DFT results

Pd substituting for Co at the sevenfold-coordinated CoSi2(001)/Si(001) interface, 1.69×10¹⁴ per cm²; r²SCAN (remark: the contact is strongly strained; an idealized interface; this method failed its lab check); interface segregation energy with respect to a bulk-like site in CoSi2: -0.65 eV
Zr2Ag contact on GaAs (001); r²SCAN with HSE06 band edges (remark: this method failed its lab check); Φ_Bn: 0.39 eV; Φ_Bp: 0.84 eV